Calculated properties

| Formula | Space group | Case | Method | Remark | Result |
|---|---|---|---|---|---|
| CoAu2AgIn | P3m1 | (11-20)-oriented surface, film thickness 8.7 Å | HSE06 hybrid DFT | - | magnetization M 0.41 Bohr magnetons per atom |
| Magnéli phase Ti6O11 | P-1 | - | OFR2 | - | N(E) within ~0.4 eV of E_F 0.473 states/eV per atom; spin polarization near the Fermi level 41.94 %; largest atomic spin magnetic moment 0.455 μB |
| Au8Ag3Ga2 | Cmmm | neutral Au_i, 26-atom simulation cell | HSE06 hybrid DFT | - | N(E) within ~0.4 eV of E_F 0.262 states/eV per atom |
| K2CdPbO4 | P2/m | neutral Pb_Cd, 32-atom cell, μ_i = μ_i(pure element) | SevenNet-0 (machine-learned potential) | - | defect formation energy -0.24 eV |
| Ta3Mo | Immm | (010)-oriented surface, film thickness 9.2 Å | r2SCAN+SOC | doubtful: it includes the strain energy of another functional's geometry | surface energy σ 2.72 J m-2 |
| Sr2Zr2Sb2OF2 | I4/mmm | neutral v_Sr, 36-atom simulation cell | r2SCAN+SOC | - | N(E) within ~0.4 eV of E_F 0.281 states/eV per atom |
| Be2HgZnTeSe3 | Cm | - | HSE06 hybrid DFT | doubtful: it includes the strain energy of another functional's geometry | mixing energy relative to Be2HgZnTe4 and Be2HgZnSe4 in the P3m1 structure 33.21 meV/atom |
| Ta2PdS6 | C2/m | N_S (site 2 of 3), on 1 of 18 sublattice sites | HSE06+D3(BJ) | - | ΔE_sub 2.69 eV |
| Al6P5Sb | C2 | (100) surface, 17.7 Å film | DFT (PBEsol) | - | surface energy σ 0.96 J m-2 |
| Cs3KTe2Cl8I4 | P-4m2 | - | SevenNet-l3i5 (machine-learned potential) | - | frequency of the highest optical mode at Γ in the computed cell 240.0 1/cm |
| Fe2Pd3Au | P4/mmm | (110)-oriented surface, film thickness 7.7 Å | TASK | - | magnetization M 1.30 Bohr magnetons per atom |
| SbSeCl | R-3m | sheet, 5 layers | PBEsol+D3(BJ) | doubtful | ionisation energy 6.36 eV |
| Pb4SSe3 | P2_1/m | (100)-oriented surface, film thickness 8.6 Å | HISS | - | CBM depth below vacuum 3.29 eV |
| ZnIn11As10Sb2 | Fmm2 | - | r2SCAN meta-GGA | - | computed HOMO-LUMO energy gap ΔE_HL 0.000 eV |
| Ga2TeS | C2/m | atomically thin sheet, 1L | DFT-LDA | - | computed minimum direct band gap 1.318 eV |
| PdAu8 | I4/mmm | (110)-oriented surface, film thickness 12.2 Å | r2SCAN meta-GGA | - | mean nearest-neighbour distance 2.854 angstrom; z_max − z_min of the slab's atomic positions 10.14 angstrom; minimum nearest-neighbour distance 2.844 angstrom |
| Mn2GeI6 | P-31m | - | r2SCAN+rVV10 | not the ground state | cell parameter a 7.208 angstrom; unit-cell parameter c 6.838 angstrom; calculated density 5.094 g/cm^3; mean nearest-neighbour distance 2.914 angstrom; average interlayer spacing 6.838 angstrom |
| Ta2AgAl3 | P6_3/mmc | (10-10)-oriented surface, film thickness 9.0 Å | DFT (PBEsol) | - | work function Φ 4.34 eV |
| Ti2VGe2 | P4/mbm | neutral Ge_V, 30-atom simulation cell | WC | - | N(E) within ~0.4 eV of E_F 0.626 states/eV per atom |
| MnSn2SbO8 | Cmmm | neutral Sb_Sn, 24-atom cell, μ_i = μ_i(pure element) | HSE06 hybrid DFT | doubtful: it includes the strain energy of another functional's geometry | defect formation energy 1.13 eV |
| PtN2O2 | R-3m | Ni_Pt, on 1 of 7 sublattice sites | DD-RSH-CAM | - | computed HOMO-LUMO energy gap ΔE_HL 3.390 eV |
| Y5Ir2Pb | Fmmm | Sc substituting for Y (3-fold site), 1 in 20 | BEEF-vdW | - | N(E) within ~0.4 eV of E_F 0.961 states/eV per atom |
| AlB2-type MoB2 | - | Nb_Mo, x_Nb = 5.56% | r2SCAN meta-GGA | - | N(E) within ~0.4 eV of E_F 0.446 states/eV per atom |
| La2PtSe | P63/mmc | - | r2SCAN meta-GGA | - | average volume per atom 28.9 Å3/atom |
| WMoGe2 | - | film, in (11-20) orientation,, ~10 Å thick, outermost Ge replaced by As | DFT (PBEsol) | - | work function Φ 4.38 eV |
| Ba4Zn2In | R-3m | (11-20)-oriented surface, film thickness 8.6 Å | HISS | - | computed band gap E_g 0.00 eV |
| Hg2Mg3STe2Se2 | Pm | - | AM05 | doubtful: the gap is so narrow that the bands may be crossed or inverted | computed band gap E_g 0.12 eV |
| ScMn4P2 | P4_2/mnm | (001)-oriented surface, film thickness 9.1 Å | r2SCAN meta-GGA | doubtful | mean nearest-neighbour distance 2.269 angstrom; z_max − z_min of the slab's atomic positions 7.489 angstrom; minimum nearest-neighbour distance 2.111 angstrom |
| RuOs3Te4Se4 | C2/m | - | DFT (PBEsol) | - | average volume per atom 20.5 Å3/atom |
| TlFeS2 | C2/m | (100) surface, 5.0 Å film | r2SCAN+rVV10 | - | magnetization M 0.75 Bohr magnetons per atom |
| Pd14CuBi | Amm2 | neutral v_Pd (site 4 of 7), 32-atom simulation cell | DFT (PBEsol) | - | N(E) within ~0.4 eV of E_F 1.304 states/eV per atom |
| Ge5Si5C2 | P3m1 | neutral v_Si (next to 3 C and 1 Ge), 36-atom cell, μ_i = μ_i(pure element) | MACE-MPA-0 (machine-learned potential) | - | defect formation energy 0.83 eV |